Computed values

## hexagonal Nb4B2SnAs (P-6m2)
PBEsol results
B_0: 182 GPa

## rhombohedral Ca2ZrPbO6 (R3)
SevenNet-l3i5 (machine-learned potential) results
B_0: 122 GPa

## In4AlN5 (Cm)
PBEsol results
B_0: 146 GPa

## Ca2CdBi2 (Cmc21)
MACE-MPA-0 (machine-learned potential) results
B_0: 34 GPa

## tetragonal Sr4ZnIn3 (P4/mmm)
PBEsol results
B_0: 30 GPa

## Ti7Fe6 (R-3m)
EAM (force field) results
B_0: 148 GPa

## TaSnSe4 (C2/m)
rVV10 results
B_0: 36 GPa

## orthorhombic TiCu3Ag5 (Imm2)
PET-OMat-S (machine-learned potential) results
B_0: 107 GPa